formula & space group & functional & volume [Å³/atom] \\
\hline
PdAuPb4 & I422 & r2SCAN & 25.0 \\
AgZn$_{2}$InSe$_{4}$ (silver zinc indium selenide) & Fmm2, no. 42 & r2SCAN & 25.3 \\